gas-phase dissociative ionization e⁻ + GaHMe → GaMe⁺ + H + 2 e⁻; PBE0-D3(BJ)//ωB97X-D3(BJ) (remark: not checked against measurements); minimum energy thermochemically required for the reaction at 0 K 9.32 eV
the gas-phase dissociative electron attachment e⁻ + PCl2(NCO) → PCl2 + NCO⁻; B2GP-PLYP-D3(BJ)//ωB97X-D3(BJ) (remark: not checked against measurements); minimum energy thermochemically required for the reaction at 0 K 0.04 eV
gas-phase dissociative electron attachment e⁻ + HfCl3(NHMe) → HfCl3⁻ + NHMe; PBE0-D3(BJ)//ωB97X-D3(BJ) (remark: not checked against measurements); minimum energy thermochemically required for the reaction at 0 K 3.10 eV
gas-phase dissociative electron attachment e⁻ + Al(iPr)2 → Al(iPr) + iPr⁻; ωB97M-V//ωB97X-D3(BJ) (remark: not checked against measurements); minimum energy thermochemically required for the reaction at 0 K 1.63 eV
gas-phase dissociative ionization e⁻ + CH2CHO → CH2=C=O + H⁺ + 2 e⁻, parent molecule: vinoxy radical; ωB97M-V//ωB97X-D3(BJ) (remark: not checked against measurements); minimum energy thermochemically required for the reaction at 0 K 14.94 eV
dissociative electron ionisation of an isolated SeH(SH) molecule giving neutral Se(SH), H⁺ and 2 outgoing electrons; ωB97M-V//ωB97X-D3(BJ) (remark: not checked against measurements); minimum energy thermochemically required for the reaction at 0 K 16.29 eV
gas-phase dissociative electron attachment e⁻ + InCpCl2 → InCl2 + Cp⁻; r2SCAN-D4//ωB97X-D3(BJ) (remark: not checked against measurements); minimum energy thermochemically required for the reaction at 0 K 0.36 eV
the gas-phase dissociative electron attachment e⁻ + AlCpH → AlH⁻ + Cp; ωB97M-V//ωB97X-D3(BJ) (remark: not checked against measurements); minimum energy thermochemically required for the reaction at 0 K 1.97 eV
H-atom loss on electron ionization of gaseous GaHF2 (products: GaF2⁺ + H + 2 e⁻); B2GP-PLYP-D3(BJ)//ωB97X-D3(BJ) (remark: not checked against measurements); minimum energy thermochemically required for the reaction at 0 K 12.57 eV
gas-phase dissociative ionization e⁻ + MoCp(CO)3 → Mo(CO)3 + Cp⁺ + 2 e⁻; ωB97M-V//ωB97X-D3(BJ) (remark: not checked against measurements); minimum energy thermochemically required for the reaction at 0 K 12.37 eV
gas-phase dissociative ionization e⁻ + (SiMe2OMe)2O → (CH3)2SiOSi(CH3)2OCH3 + OCH3⁺ (rearranged) + 2 e⁻, parent molecule: 1,3-dimethoxytetramethyldisiloxane; r2SCAN-D4//ωB97X-D3(BJ) (remark: not checked against measurements); minimum energy thermochemically required for the reaction at 0 K 12.32 eV
the gas-phase dissociative ionization e⁻ + InMe(OMe)2 → In(OMe)2⁺ + CH3 + 2 e⁻; ωB97M-V//ωB97X-D3(BJ) (remark: not checked against measurements); minimum energy thermochemically required for the reaction at 0 K 10.08 eV
gas-phase dissociative ionization e⁻ + NbEtCl4 → NbEtCl3 + Cl⁺ + 2 e⁻; ωB97M-V//ωB97X-D3(BJ) (remark: not checked against measurements); minimum energy thermochemically required for the reaction at 0 K 16.05 eV
gas-phase ion-pair formation e⁻ + InCl2(StBu) → InCl(StBu)⁺ + Cl⁻ + e⁻; ωB97M-V//ωB97X-D3(BJ) (remark: not checked against measurements); minimum energy thermochemically required for the reaction at 0 K 7.30 eV
the gas-phase dissociative electron attachment e⁻ + MoO2Cl2(OMe2) → MoO2Cl(OMe2) + Cl⁻; ωB97M-V//ωB97X-D3(BJ) (remark: not checked against measurements); minimum energy thermochemically required for the reaction at 0 K -0.21 eV
dissociative electron ionisation of an isolated FeOF2 molecule giving neutral FeF2, O⁺ and 2 outgoing electrons; CCSD(T)//ωB97X-D3(BJ) (remark: not checked against measurements; a large triples correction); minimum energy thermochemically required for the reaction at 0 K 15.88 eV